Calculated properties

When Ce2Ir3PdSi4 (P-4m2) (at 2.5 GPa) is calculated with r2SCAN meta-GGA, the degree of spin polarisation around E$_F$ is 28.86 % and the largest on-site spin moment is 0.668 μ_B.

When TiSnPtS$_6$ (No. 163) is calculated with SCAN+rVV10, the formation energy per atom is -0.8 eV per atom.

When NaAlSe$_2$ (No. 122) (+1.6% uniaxial strain along [110]) is calculated with SCAN+rVV10, the directionally averaged hole effective mass (harmonic mean) is 0.634 m_e.

When ZrCo7 (P-6m2) is calculated with MACE-MPA-0 (machine-learned potential), the frequency of the lowest Γ-point optical mode (negative values denote imaginary frequencies) is 71.31 cm-1.

When IrPtAg$_2$Al$_4$ (No. 99) (+1.5% uniaxial strain along [100]) is calculated with r²SCAN+SOC, the volume per atom is 15 A^3/atom.

We ran rVV10 on VMoS$_3$Se (No. 156) and found that its net magnetic moment μ is 0.1 μ_B/atom.

We ran HSE06+D3 on AlIn$_2$Se$_3$ (No. 1) (+3.6% uniaxial strain along [010], other dimensions held) and found that its calculated minimum direct energy gap is 1.512 eV, its ΔE vs. the undeformed cell is 8.089 meV atom⁻¹ and its tension-positive uniaxial stress is 2.478 GPa.

When Pb2CdSeO6 (Fm-3m) is calculated with DFT (PBEsol) (remark: doubtful), the directionally averaged hole effective mass (harmonic mean) is 1.648 m_e.

We ran DFT-LDA on Sc2C (P-3m1) and found that its formation energy per atom is -0.5 eV per atom.

When Fe7Mn3 (P3m1) is calculated with MACE-MPA-0 (machine-learned potential), the volume per atom is 10 A^3/atom.

We ran r²SCAN+D3(BJ) on In$_2$GaTe$_2$S (No. 99) and found that its density of electronic states g(E) within roughly 0.2 eV on either side of the Fermi level is 0.351 states/eV per atom.

We ran DFT (PBEsol) on AmCl3 (P63/m) and found that its net magnetic moment μ is 1.5 μ_B/atom.

We ran rVV10 on BiCrCl$_6$ (No. 5) (on the lattice of BiCrBr6) and found that its net magnetic moment μ is 0.4 μ_B/atom.

When AuGaF$_5$ (No. 85) is calculated with rVV10, the formation energy per atom is -1.8 eV per atom.

We ran DFT (PBEsol) on NiMn$_2$TiO$_6$ (No. 146) and found that its K$_0$ is 189 GPa.

We ran r2SCAN meta-GGA on Y$_2$WMoSi$_2$C (No. 8) and found that its density of electronic states g(E) within roughly 0.2 eV on either side of the Fermi level is 0.240 states/eV per atom.

We ran HSE06 hybrid DFT on Ba$_2$MgN$_6$Ge$_6$O$_6$ (No. 148) and found that its formation energy per atom is -1.1 eV per atom.

We ran DFT-LDA on Co$_2$PtNi (No. 123) (remark: doubtful: it includes the strain energy of another functional's geometry) and found that its formation energy per atom is 0.0 eV per atom.

We ran HSE06 hybrid DFT on cubic perovskite TlMnF$_3$ (+2% uniaxial strain along [001], other dimensions held) and found that its largest on-site spin moment is 4.624 μ_B. Experiment gives unstrained TlMnF3 (cubic perovskite, Pm-3m) an ordered moment of 4.9 μB (for Mn, 4.2 K, neutron diffraction).

When AgZnAs (No. 186) is calculated with PET-OMat-S (machine-learned potential), the volume per atom is 21 A^3/atom.

When Cu$_4$Zn$_2$SnGeSe$_8$ (No. 5) (at 1 GPa) is calculated with r2SCAN meta-GGA, the volume per atom is 22 A^3/atom.

We ran PET-MAD-S 1.6 (machine-learned potential) on NbRu4Al3 (P4/mmm) and found that its volume per atom is 14 A^3/atom.

We ran SCAN+rVV10 on Co3GaAl2In (C2/m) (-4.5% biaxial strain in the (001) plane) and found that its net magnetic moment μ is 0.2 μ_B/atom.

When Mo$_2$Sn$_2$S$_7$Se (No. 156) (at 1 GPa) is calculated with rVV10, the volume per atom is 21 A^3/atom.